Computed values

[a collision-limit estimate on ωB97M-V//PBE0-D3(BJ)] gas-phase reaction GeMe3(GeH3) → GeMe3 + GeH3 (remark: not checked against measurements): log10 of an upper bound on the high-pressure rate constant in s⁻¹ (200 °C) = -13.4, log10 of an upper bound on the high-pressure rate constant in s⁻¹ (300 °C) = -7.9, log10 of an upper bound on the high-pressure rate constant in s⁻¹ (400 °C) = -4.0
[LAK + Landauer transport] the bcc Mo(110) / 3.6 N atoms per nm² / bcc Mo(110) junction, listed from the bottom up, close-packed rows parallel (remark: the same calculation in r2SCAN missed its lab check on sharp joins of pure metals; an idealized interface): specific resistance = 0.494 fΩ m², mean electron reflection probability = 35.6 %, Landauer conductance per area = 0.7196 ×10¹⁵ S/m²
[r2SCAN+rVV10//rev-vdW-DF2] the reaction Si(CH3)3(OC(CH3)(CHC(CH3)(O)))* → Si(CH3)2(OC(CH3)(CHC(CH3)(O)))* + CH3* on Ru(0001) (remark: not checked against measurements): reaction energy (each species adsorbed separately) = -0.86 eV
[PBE0-D3(BJ)//ωB97X-D3(BJ)] e + IrBr2 → Br + IrBr+ + 2e (dissociative ionization, gas phase) (remark: not checked against measurements): thermochemical threshold energy at 0 K = 12.29 eV
[r2SCAN-D4//ωB97X-D3(BJ)] gas-phase dissociative ionization e⁻ + Si(NHSiMe3) → Si⁺ + NHSiMe3 + 2 e⁻ (remark: not checked against measurements): thermochemical threshold energy at 0 K = 12.78 eV
[r2SCAN molecular dynamics] uncovered Pt(111) substrate, one impact of a neutral 14.3 eV Xe atom, θi = 45° from the normal, impact parameters b1 = 1.08 Å and b2 = 1.87 Å (both top-layer Pt), Ts = 0 K, depth = 0 at the topmost host atom, negative above (remark: one trajectory, not a mean): kinetic energy of the slab (at 315.3 fs) = 2.42 eV
[PBE0-D3(BJ)//ωB97X-D3(BJ)] ionizing electron collision that splits a free RhF molecule to give F + Rh⁺ + 2e (remark: not checked against measurements; an atom's spin-orbit lowering may be too small): thermochemical threshold energy at 0 K = 11.37 eV
[PBE0-D3(BJ)/SMD//B3LYP-D4] In–As bond cleavage in In(OH)2(H2O)-AsH2 (a cluster model of InAs) by OH⁻ in aqueous solution, 3 extra explicit H2O, [etchant] = 1 M, hydrolysis pathway (remark: this method missed its lab check; no saddle was found, so a constrained structure stands in for it; includes the metal's uptake of water; the metal may hold too few waters): Gibbs energy of the first transition state relative to the separated reactants (In-As breaks, 25 °C) = 70.0 kJ/mol
[ωB97M-V//ωB97X-D3(BJ)] gas-phase reaction CaI2⁻ → CaI + I⁻ (remark: not checked against measurements): dissociation energy at 0 K = 1.89 eV
[r2SCAN+rVV10] wurtzite-type AlN, (0001) growth plane, -1% biaxial strain (remark: this method missed its lab check): electromechanical coupling kt² = 5.2 %
[PBE0-D3(BJ)//ωB97X-D3(BJ)] gas-phase ion-pair formation e⁻ + GeMeF → GeMe⁺ + F⁻ + e⁻ (remark: not checked against measurements): thermochemical threshold energy at 0 K = 9.11 eV
[detailed balance with unit sticking on r2SCAN+rVV10//rev-vdW-DF2] cyclo[C(CHCH3)CHCHCHCH]/δ-Ni2Si(100), Ni-terminated (axes b < a < c) (remark: the same calculation in rev-vdW-DF2 missed its lab check on binding energies): log10 of the desorption rate constant in s⁻¹ (200 °C) = -12.9, log10 of the desorption rate constant in s⁻¹ (300 °C) = -7.4, log10 of the desorption rate constant in s⁻¹ (400 °C) = -3.6
[rev-vdW-DF2] the reaction 1/2 [RhCl3]2(g) + 3 SiH3Cl(g) → RhSi(s) + 2 SiHCl3(g) + 7/2 H2(g) (remark: this method missed its lab check, putting depositions too far uphill): electronic reaction energy = -6.06 eV, reaction free energy with each gas at 1 bar (200 °C) = -6.93 eV, reaction free energy with each gas at 1 bar (300 °C) = -7.08 eV, reaction free energy with each gas at 1 bar (400 °C) = -7.24 eV
[r2SCAN+rVV10] Cr(CO)6 adsorbed on the clean Ir(111) surface, coverage 0.98 per nm², reacted: split into CrC4O4 (on Ir) and 2 × CO (on Ir), 2 Cr-C bonds opened (remark: this method missed its lab check; other products may be lower): reactive adsorption energy from the gas (negative if exothermic) = -4.53 eV
[r2SCAN+rVV10] hydrogenated amorphous silicon carbonitride (a-SiCN:H, 39 at.% H, Si36N22C28H54 cell), reaction Si-C + HF → Si-F + H-C of one molecule with one Si-C bond, at one 1.91 Å bond picked as typical, with the attacked Si bonded to 1 N and 3 C, and the leaving C to 4 Si at angles of 99°, 102° and 108° to the bond, before the molecule comes (remark: the glass is a bond-switching model): Bader charge of the attacked Si = 2.85 e, Bader charge of the leaving C = -2.76 e
[a collision-limit estimate on CCSD(T)//PBE0-D3(BJ)] the gas-phase reaction InMe2(NEtMe) → InMe2 + NEtMe (remark: not checked against measurements): log10 of an upper bound on the high-pressure rate constant in s⁻¹ (200 °C) = -10.2, log10 of an upper bound on the high-pressure rate constant in s⁻¹ (300 °C) = -5.0, log10 of an upper bound on the high-pressure rate constant in s⁻¹ (400 °C) = -1.3